Calculated properties

Q: What does HSE06 ΔSCF on r²SCAN+rVV10 geometries give for a C atom (in C6H18HfN3; bonded to 3 H and N; one of 6 alike) of the adsorbed product of the step Hf(NMe2)4 → Hf(NMe2)3* + NMe2* on bare monoclinic HfO2(-111) (coverage 0.76 per nm²) (remark: its lab check passed, but had no case like this; the product may have lower forms)?
A: The C 1s XPS peak position on a binding-energy scale zeroed at the adsorbate-free surface's vacuum level and calibrated with one measured line is 291.00 eV.

Q: What does DFT (PBEsol) give for antipolar orthorhombic (Pbca) ZrO2 with Mg on 3.12% of the cation sites and compensating vacancies on 1.56% of the O sites (clamped to the polar phase's (001) plane at 0% biaxial strain, in its own lowest orientation, one quasi-random Zr31MgO63 cell) (remark: not checked against measurements)?
A: The total energy relative to the ferroelectric orthorhombic (Pca2_1) film is -7.2 meV per formula unit.

Task: estimate the r²SCAN+rVV10 result for GaMe3 adsorbed on a free monolayer of WS2 (intact molecule, surface coverage 0.72 nm^-2).
Answer: minimum non-bonding separation of adsorbate Ga from surface S 3.05 Å

Q: What does r²SCAN on HSE06 geometries give for Mg substituting for Si in 4H-SiC (4H, Si k site, charge state +1, S = 3/2, approx. C_3v symmetry)?
A: The combined contribution of all carbon atoms to the net spin magnetisation is 2.79 electrons, the combined contribution of all magnesium atoms to the net spin magnetisation is 0.14 electrons and the combined contribution of all silicon atoms to the net spin magnetisation is 0.07 electrons.

Q: What does r²SCAN+rVV10 give for a free-standing wurtzite (P6_3mc) ZnO(10-10) slab with 6 cation layers (lateral cell dimensions optimized, as-cut areas used, no adsorbates) (remark: not checked against measurements)?
A: The effective coordination number (ECN) in cation layer 1 from the surface, top and bottom averaged is 3.4, the effective coordination number (ECN) in cation layer 2 from the surface, top and bottom averaged is 4.0 and the effective coordination number (ECN) in cation layer 3 from the surface, top and bottom averaged is 4.0.

Q: What does PBE0-D3(BJ)//ωB97X-D3(BJ) give for the gas-phase silylation reaction HfI4 + Si2H6 → Hf(SiH3)I3 + SiH3I (remark: not checked against measurements)?
A: The singlet TS enthalpy relative to isolated reactants (T = 298 K) is 115.9 kJ/mol.

Task: estimate the PBEsol on r²SCAN geometries result for Mo substituted at the Ta position in non-crystalline Cu50Ta50 (site-averaged) (remark: the same calculation in r2SCAN missed its lab check; a learned potential made the glass; some hops don't start from their lowest state; only 2 sites gave a value; sites were chosen for an easy hop of the host's atom).
Answer: vacancy-hop activation energy relative to Ta self-diffusion (migration barrier difference minus binding energy) 0.61 eV

Task: estimate the r²SCAN-D4/SMD//B3LYP-D4 result for the NH3-assisted Ta-O hydrolysis step in aqueous etching of Ta2O5 (modeled by the TaO(OH)2-OTaO(OH)2 cluster) (3 extra explicit H2O, [etchant] = 1 M, hydrolysis pathway) (remark: this method missed its lab check; in ωB97M-V/SMD it lies below a neighboring minimum, so is no barrier from that side; includes the metal's uptake of water; the metal may hold too few waters; forms with a further bridge, which can be much lower, were left out).
Answer: free energy change from the separate reactants to the Ta-O bond-breaking transition state at 25 °C -35.3 kJ/mol

Q: What does r2SCAN meta-GGA give for Er substituting for Al in sapphire (Al2O3)?
A: The nearest-neighbour Er–O distance, charge state +1 is 2.05 Å and the Er off-site displacement, q = +1 is 0.32 Å.

Q: What does transition-state theory on r²SCAN+rVV10 give for MoCl5 adsorbed on a full inhibitor layer of butanoic acid (bound by nPrCOOH → C4H7O* + O* + ½ H2; 4.0 per nm²), less one molecule per cell, on clean tungsten (110) surface (in-plane cell area 1.48 nm², pressure of the gas 10 Pa) (remark: not checked against measurements; with estimated vibrations)?
A: The log10(θ) at adsorption-desorption equilibrium for the intact molecule, 400 °C, reactions ignored is 0.0.

Q: What does DFT (PBEsol) give for perovskite-type BaSnO3 ((110) film at -2% biaxial strain, space group Imma, pseudocubic axes a ≤ b) (remark: the same calculation in r2SCAN+rVV10 missed its lab check; functionals give different space groups; r2SCAN+rVV10 missed a lab check of how strain shifts anatase's soft mode)?
A: The ω_soft (E ∥ a) is 132 cm^-1, the ω_soft (E ∥ b) is 132 cm^-1, the soft phonon frequency for polarization along c is 135 cm^-1, the fraction of the a-axis ionic permittivity due to the soft mode is 0.12, the soft-mode fraction of the ionic dielectric constant along b is 0.12 and the soft-mode fraction of the ionic dielectric constant along c is 0.29.

Task: estimate the ωB97X-D3(BJ) result for gaseous WF5⁻ (triplet, anion of: tungsten pentafluoride).
Answer: zero-point vibrational energy 0.261 eV, lowest harmonic vibrational wavenumber 92 cm^-1 and highest harmonic vibrational frequency 642 cm^-1